Computed values

According to RPBE, S at the asymmetric 104° grain boundary (2 -3 5)/(-1 0 -1) in MnP-type NiSi (energetically lowest configuration sampled, 3.16 solute atoms per square nanometre) (remark: not checked against measurements; the solute changed the boundary's structure; counted from an added atom in the bulk, though it's lower there on a host's site; a lower structure may exist) has a segregation energy from an interstitial site in bulk NiSi (negative if bound) (mean per solute atom) of -2.92 eV.